DFT results

The reaction C4H7O2* + H* → C3H8 + CO2* at a full inhibitor layer of butanoic acid (bound by nPrCOOH + NH2* → C4H7O2* + NH3; 4.3 per nm²) on amorphous Si3N4 with 4.3 NH2 and 4.3 NH per nm² (1.16 nm² cell) was studied in transition-state theory on r²SCAN+rVV10 (remark: this method missed its lab check on layers' densities and losses; its edge-sharing tetrahedra may be unusually reactive; one patch of a glass that a learned potential made; the slab has a lower form), where its Arrhenius E_a,fwd at 250 °C equals 3.49 eV, its common logarithm of the preexponential factor (in s⁻¹) of the forward rate constant at 250 °C equals 13.3, its log10(k_f/s⁻¹) at 250 °C equals -20.3 and its log10 of the backward rate constant (s⁻¹) at 250 °C equals -19.4.
Within optB88-vdW//rev-vdW-DF2, the reaction CH2C(CH)CH2* + O* → CH2C(C)CH2* + OH* on Ru(10-11) (remark: not checked against measurements) is found to have a reaction energy for separately adsorbed reactants and products of 0.09 eV.
Ru on Zr's site in Zr [P63/mmc] was studied in PBEsol on r²SCAN geometries (remark: not checked against measurements), where its impurity formation energy of Ru with μ_Ru = E_bulk(Ru) equals 0.22 eV.
the aqueous cleavage of the Si-N bond of Si(NHSiH3)F2-NHSiH3 (a cluster model of silicon nitride) by HF2⁻ (3 further explicit waters, etchant at 1 mol/L, an alternative to the lowest path found, associative path) was studied in ωB97M-V/SMD//B3LYP-D4 (remark: this method missed its lab check; ωB97M-V's Si-N barriers are far below those from measured etch rates), where its Δ‡G at 25 °C (greatest increase from the reactants or any preceding local minimum) equals 31.3 kJ mol⁻¹.
Within r²SCAN+rVV10//rev-vdW-DF2, the surface reaction CH3C(C)NCHC* + O* ⟶ CH2C(C)NCHC* + OH* on the Ni(111) slab (remark: not checked against measurements) is found to have a reaction energy for separately adsorbed reactants and products of 0.59 eV.
Within ωB97M-V//r²SCAN+rVV10, NO on mono-H-terminated Si(100)-(2×1), both dimer atoms carrying one H each (coverage 0.85 per nm², reacted: its N on 2 Si, inserted into a surface bond, and in the surface 1 Si-Si bond opened) (remark: not checked against measurements; other products may be lower) is found to have an adsorption energy with surface reaction, referenced to the gas-phase molecule (exothermic negative) of -1.27 eV.
Within HSE06 on r²SCAN geometries, an O atom (bonded to 2 Ga and 1 Zn; 3.82 Å from the defect) at interstitial H (charge +1; as a hydroxyl; nearest metals Ga at 2.4 Å, In at 2.6 Å, In at 2.7 Å, In at 2.9 Å and In at 3.0 Å) in amorphous 1:2:1 indium-gallium-zinc oxide (remark: such values missed their lab check; a learned potential made the glass) is found to have a nuclear quadrupole coupling constant C_Q of ¹⁷O of 5.34 MHz.
Within r2SCAN, a Ga atom (bonded to 4 O; 3.23 Å from the defect) at interstitial H (charge -1; as H on metal; nearest metals In at 1.9 Å, In at 1.9 Å, Ga at 2.7 Å, Zn at 3.0 Å and Zn at 3.0 Å) in amorphous 3:1:1 indium-gallium-zinc oxide (remark: not checked against measurements; a learned potential made the glass; usually not the lowest form at this charge; includes a lasting rearrangement of the glass; without the cell's charged background, about 0.2 eV higher per unit of positive charge; with the core hole its sign may differ) is found to have an initial-state contribution to the Ga 1s binding energy shift from the average over Ga atoms in the defect-free film of 0.15 eV and an initial-state Ga 1s core-level shift (CLS) from the same atom's binding energy in the pristine structure of -0.32 eV.
Li single atom on free-standing 1L 1T-PtSe2 with one V_Pt (adsorbed from above) was studied in r²SCAN+rVV10, where its Bader charge of Li equals 0.91 e, its Hirshfeld magnetic moment of Li equals 0.01 Bohr magnetons, its net spin moment equals 1 Bohr magnetons and its nearest-neighbor Li–Se distance equals 2.50 Å.
Ni at the Σ3 (111)[1-10] symmetric tilt grain boundary in bcc W (one solute atom per 0.70 nm²) was studied in RPBE (remark: the same calculation in r2SCAN missed its lab check), where its solute binding energy at the most stable site relative to a substitutional site in bulk W, negative if bound equals -1.70 eV.
Within PW6B95-D3(BJ)//ωB97X-D3(BJ), the product complex of the vapor-phase ligand redistribution WF6 + BH3 → WHF5 + BH2F (multiplicity: singlet) (remark: not checked against measurements) is found to have a H − H(separated reactants) at 298 K of -44.0 kJ mol⁻¹.
Within B2GP-PLYP-D3(BJ)//ωB97X-D3(BJ), the gas-phase dissociation SnH3(OMe) → SnH2(OMe) + H (remark: not checked against measurements) is found to have a 0 K bond dissociation energy of 3.06 eV.
*H2O2 → *OOH + *H over Rh(111) was studied in harmonic transition-state theory on r²SCAN+rVV10//rev-vdW-DF2 (remark: the same calculation in rev-vdW-DF2 missed its lab check on barriers; only an estimate, as no saddle converged; the slab's lower magnetic state isn't used; further bonds break past the saddle), where its decadic logarithm of the forward rate coefficient in s⁻¹ at 200 °C equals 9.2, its decadic logarithm of the forward rate coefficient in s⁻¹ at 300 °C equals 9.7, its decadic logarithm of the forward rate coefficient in s⁻¹ at 400 °C equals 10.0 and its log10 of the reactive sticking probability at 300 °C equals 0.0.
Within r²SCAN on r²SCAN+rVV10 geometries, one CO2 molecule in Si28B24N54C8H10 model of amorphous SiBCN with 8 at.% hydrogen (bottleneck ring of one model cell (7 Si, 4 B, 1 C, 10 N), center-to-nearest-atom distance 2.17 Å in the undisturbed glass, minimum contact distance 2.05 Å (O···H)) (remark: not checked against measurements; the glass is a bond-switching model; for the intact gas, which may also react with the glass) is found to have a permeation barrier (highest point on the lowest-barrier path through the glass, relative to the free gas) of 1.20 eV and a diffusion barrier (highest point on the lowest-barrier path through the glass, relative to the lowest-energy site) of 1.40 eV.
Within r²SCAN on r²SCAN+rVV10 geometries, a freestanding (001)-oriented monoclinic ZrO2 (P21/c) thin film with a thickness of 2 cation layers (no adsorbates) (remark: not checked against measurements; it may have no barrier to the lower form; only metastable) is found to have a surface energy per unit area (mean of both faces) of 1.81 J m⁻², an E_rel (reference: bulk monoclinic P21/c) of 1514.0 meV per cation and an absolute electrostatic potential energy difference between the vacuum regions on either side of the slab of 0.02 eV.
B in place of one Si atom in the top plane of the Co/Si-terminated CoSi(100) surface was studied in RPBE on rescaled rev-vdW-DF2 geometries (remark: the same calculation in rev-vdW-DF2 missed its lab check on pure metals; the clean slab may be magnetic), where its substitution energy of B for Si (B referenced to gas-phase BH3 minus 3/2 H2, Si to solid Si) equals 0.48 eV.
An O atom (bonded to 1 In and 2 Ga; 2.94 Å from the defect) at an O vacancy holding one H (charge +1; as H on metal; the missing O was bonded to 2 Ga and 1 Zn; nearest metals Ga at 1.7 Å, Ga at 1.8 Å, Zn at 3.4 Å, Ga at 3.9 Å and In at 3.9 Å) in amorphous InGaZnO4 of low density (5.24 g/cm³) was studied in LAK on r²SCAN geometries (remark: such values missed their lab check; a learned potential made the glass), where its nuclear quadrupole coupling constant C_Q of ¹⁷O equals 4.36 MHz.
gas-phase fragmentation of the Ir(OH)3⁻ anion to Ir(OH)2⁻ and neutral OH was studied in ωB97M-V//ωB97X-D3(BJ) (remark: not checked against measurements), where its E_diss at 0 K equals 2.70 eV.
An O atom (bonded to 3 Ga; 3.03 Å from the defect) at an O vacancy (charge 0; the missing O was bonded to 2 In and 2 Ga; nearest metals Ga at 1.8 Å, In at 1.8 Å, Ga at 2.2 Å, In at 2.8 Å and Ga at 3.5 Å) in a-InGaO (In:Ga = 1:2) was studied in r2SCAN (remark: such values missed their lab check; a learned potential made the glass; includes a lasting rearrangement of the glass; the sign means little, as η is near 1), where its nuclear quadrupole coupling constant C_Q of ¹⁷O equals 5.40 MHz and its EFG asymmetry parameter η equals 0.99.
A freestanding 1.05 nm thick membrane with (110) surface orientation, made of cubic AlRu [Pm-3m, #221] (thickness: 5 atomic layers, adsorbate: O (ordered, top side only), coverage: 7.9 atoms/nm²) was studied in PBEsol on rescaled r²SCAN geometries (remark: not checked against measurements), where its surface binding energy per adsorbed O atom with respect to ½ O2 (negative if favourable, not ZPE-corrected) equals -3.17 eV.
Within ωB97X-D3(BJ), gaseous SO(OH)2 (name: sulfurous acid) is found to have a S-O bond length (min.) of 1.453 Å, a longest S-O bond of 1.617 Å and a r(O–H) of 0.971 Å.
Ga2O3 [C2/m] (β-gallia-type structure, axes b < c < a, β = 104°, in compression along [100], other stresses relaxed) was studied in HSE06 on r²SCAN geometries (remark: not checked against measurements), where its estimated ideal compressive strength σ_c (stress at the r2SCAN peak strain) equals 10.7 GPa.
Within harmonic transition-state theory on RPBE//rev-vdW-DF2, loss of one F atom from adsorbed SiF2 to the surface, forming SiF* and F*, on Si-terminated NiSi2(111) is found to have a decadic logarithm of the forward rate coefficient in s⁻¹ at 200 °C of 5.1, a decadic logarithm of the forward rate coefficient in s⁻¹ at 300 °C of 6.4, a decadic logarithm of the forward rate coefficient in s⁻¹ at 400 °C of 7.3, a base-10 logarithm of the per-site reverse rate constant in s⁻¹ at 300 °C and unit coverages of 5.9 and a log10 of the reactive sticking probability at 300 °C of -1.6.
a substrate-free HfO2 film 6 cation layers thick, cut parallel to the (101) plane of the tetragonal P42/nmc crystal (indexed on a 3.6 × 3.6 × 5.2 Å cell, 1×2 cell, bare, doped with 1 Si for Hf per 89 Å² cell, dopants in the second cation layer) was studied in LDA on r²SCAN+rVV10 geometries (remark: not checked against measurements), where its E_sol (α-cristobalite in, m-HfO2 out) equals 0.588 eV per Si and its change in E_vac(dopant side) − E_vac(far side) due to doping equals -0.01 eV.